Simulation summary

gaseous Mg(SH), name: (sulfanyl)magnesium / PBE0-D3(BJ)//ωB97X-D3(BJ) (remark: not checked against measurements) / IP_vert 7.39 eV / adiabatic ionisation potential (AIP) 7.37 eV / electron affinity at the fixed neutral geometry 1.25 eV / adiabatic electron affinity E_ea 1.36 eV / anion VDE 1.42 eV
gaseous Ru(allyl)Br(CO), name: (allyl)bromo(carbonyl)ruthenium / PBE0-D3(BJ)//ωB97X-D3(BJ) (remark: not checked against measurements) / IP_vert 8.38 eV / adiabatic ionisation potential (AIP) 8.12 eV / electron affinity at the fixed neutral geometry 0.81 eV / adiabatic electron affinity E_ea 1.75 eV / anion VDE 2.84 eV
gaseous TaCl4(dmp), name: tetrachloro(3-dimethylaminopropyl)tantalum / r²SCAN-D4//ωB97X-D3(BJ) (remark: not checked against measurements) / IP_vert 8.95 eV / electron affinity at the fixed neutral geometry 1.44 eV / adiabatic electron affinity E_ea 1.73 eV / anion VDE 1.95 eV
gaseous V(O)Me, name: methyloxovanadium / B2GP-PLYP-D3(BJ)//ωB97X-D3(BJ) (remark: not checked against measurements; spin-contaminated) / IP_vert 8.32 eV
gaseous GeH2FCl, name: chlorofluorogermane / B2GP-PLYP-D3(BJ)//ωB97X-D3(BJ) / IP_vert 11.86 eV
gaseous i-C3F7, name: heptafluoroisopropyl radical / PBE0-D3(BJ)//ωB97X-D3(BJ) (remark: not checked against measurements) / IP_vert 10.92 eV / electron affinity at the fixed neutral geometry 1.45 eV / anion VDE 3.21 eV
gaseous SH(OiPr), name: hydrido(isopropoxo)sulfur / r²SCAN-D4//ωB97X-D3(BJ) (remark: not checked against measurements) / IP_vert 9.10 eV / adiabatic electron affinity E_ea 0.61 eV / anion VDE 2.39 eV
gaseous Hf(SiMe3)(OMe)3, name: trimethoxo(trimethylsilyl)hafnium / B2GP-PLYP-D3(BJ)//ωB97X-D3(BJ) (remark: not checked against measurements) / IP_vert 7.58 eV / adiabatic ionisation potential (AIP) 6.88 eV